Simulation summary

compound & symmetry & case & method & remark & result & lab value \\
\hline
TiSnSe$_{4}$ & C2/m & - & DFT-PBEsol & doubtful: it includes the strain energy of another functional's geometry & E$_{f}$ -0.68 eV/atom & - \\
In$_{10}$Sb$_{3}$PAs$_{6}$ & P1 & - & B3LYP & doubtful: it includes the strain energy of another functional's geometry & E$_{mix}$ (ref. In$_{5}$P$_{2}$As$_{3}$ and In$_{5}$Sb$_{2}$As$_{3}$, both C2) 11.09 meV per atom & - \\
In$_{3}$As$_{2}$Sb(11$\bar{2}$0) surface & P3m1 & 8.8 Å film & MACE-MPA-0 (machine-learned potential) & - & surface energy σ 0.40 J/m² & - \\
Te$_{2}$GeO$_{6}$(010) surface & P2$_{1}$/c & 13.8 Å film & hybrid DFT (HSE06) & - & conduction band minimum below the vacuum level 3.79 eV & - \\
4H-GaSe & - & 2D slab, 4 layers & DFT (LDA) & - & electron effective mass 0.12 m_e & - \\
SnGeSTe(11$\bar{2}$0) surface & R3m & 4.2 Å film & PET-MAD-S 1.6 (machine-learned potential) & - & surface energy σ 0.21 J/m² & - \\
LuTiB4 & Immm & - & DFT-PBEsol & - & crystal density 7.663 g/cm³; mean nearest-neighbour (NN) spacing 2.018 angstrom; a 3.112 angstrom; b lattice parameter 5.394 angstrom; c-axis lattice parameter 6.870 angstrom; average nearest-neighbor distance around Lu (CN = 12) 2.490 angstrom & - \\
CdZn5O6 & P3m1 & Li substituting for Zn (site 1 of 5), 1 in 15 & DFT-PBE & - & a 3.312 angstrom; c-axis lattice parameter 16.30 angstrom; mean distance between the dopant and its 4 nearest neighbours 2.027 angstrom; relative variation of the volume per atom -0.893 % & - \\
Ca2SbCl & P3m1 & - & PBE+D3 & - & calculated energy gap 1.43 eV & - \\
monoclinic In$_{2}$Ge$_{2}$O$_{7}$(110) surface & - & 16.0 Å film & hybrid DFT (HSE06) & - & calculated smallest direct gap 3.305 eV & bulk In2Ge2O7 (C2/m): band gap 4.43 eV \\
Hf3Zr3C4N2 & P321 & - & PET-MAD-S 1.6 (machine-learned potential) & - & Voigt–Reuss–Hill shear modulus 138.1 GPa; Young's modulus (Voigt–Reuss–Hill average) 342.3 GPa; highest Γ-point phonon frequency of the simulation cell 684.8 cm^-1; E$_{mix}$ (ref. HfZrN$_{2}$ and HfZrC$_{2}$, both P$\bar{6}$m2) -10.32 meV per atom; Poisson's ratio from the Hill-averaged bulk and shear moduli 0.239; longitudinal sound speed in the polycrystalline material 6.402 km/s & - \\
SnSSe & Cm & selenium-site arsenic ($\mathrm{As_{Se}}$) (site 3 of 3), 12.5% As & SCAN & - & calculated energy separation between the highest filled and lowest empty states 0.000 eV & - \\
TiGeO4 & Cmmm & N substituting for O (next to 2 Ge and 1 Ti), 25% N & hybrid DFT (HSE06) & - & calculated widest band gap in the vicinity of the Fermi level 2.141 eV; calculated energy separation between the highest filled and lowest empty states 2.141 eV; total spin moment per cell 1 μB; highest spin moment of any atom 0.612 μB & - \\
pyrite-type SiP2 & Pa-3 & (001) surface, 8.5 Å film & DFT-PBEsol & doubtful & vacuum work function 5.04 eV & - \\
ordered GaSe$_{0.75}$S$_{0.25}$ & Cm & - & PBE0@PBE & - & calculated energy gap 2.57 eV & - \\
L12 TaIr3 & Pm-3m & (111) surface, 6.8 Å film & optB88-vdW & doubtful: it includes the strain energy of another functional's geometry & surface energy σ 3.15 J/m² & - \\